Calculated properties

crystal; space group; theory; remark; bulk modulus [GPa]
Ta5TiC3N3; Imm2; PET-OMat-S (machine-learned potential); -; 275
Au2AgIn; P3m1; SevenNet-l3i5 (machine-learned potential); -; 79
Ca4Ga2Mn2O11; P4/mmm; PET-OMat-S (machine-learned potential); not the ground state; 136
AlRu2Mo; Fm-3m; DFT (PBE); -; 243